When Ge-site As in IrNiGe2Si2 (space group R-3m) (1 of 8 replaced) is calculated with DFT-PBEsol, the density of states within about 0.4 eV of the Fermi level is 0.309 states/eV per atom.
We ran DFT (r2SCAN) on Ni-site Ge in CuAl2-type Ta2Ni (Ge doping level: 12.5%) and found that its density of states within about 0.4 eV of the Fermi level is 0.798 states/eV per atom.